First-principles data

dissociative electron capture by gaseous IrH(CO)3 to give Ir(CO)3 + H⁻ by r²SCAN-D4//ωB97X-D3(BJ) (remark: not checked against measurements) -> 0 K thermochemical threshold energy 2.57 eV
the gas-phase dissociative ionization e⁻ + SiMe3(NCO) → SiMe2(NCO) + CH3⁺ + 2 e⁻ by PBE0-D3(BJ)//ωB97X-D3(BJ) (remark: not checked against measurements) -> 0 K thermochemical threshold energy 13.81 eV